Calculated properties

yttrium hafnium titanium carbide (Y2HfTiC8) [No. 47], periodic 1/1 multilayer
functional: GGA-PBEsol
computed E_g: 0.00 eV